DFT results

Fe2TiO5 (ferric titanate) (space group C2/c), tantalum-for-titanium substitution (Ta_Ti), 1 of 4 replaced by HSE06 -> calculated max. energy gap near EF 2.669 eV, calculated E_gap (HOMO-LUMO) 0.350 eV, total magnetization of the cell 1 μ_B, largest single-site spin moment (m_max) 4.053 μ_B; vs experimental value: undoped Fe2TiO5 (Cmcm): band gap = 2.1 eV